With LDA, we obtain for HfGeO4 (P21/m, #11) a mean distance from Ge to its 7 nearest neighbours of 2.119 Å.

With PBE, we obtain for ordered Pt3Si1.5Ge0.5 (C2/m, #12) a mean distance from Ge to its 7 nearest neighbours of 2.646 Å and a mean distance from Si to its 7 nearest neighbours of 2.536 Å.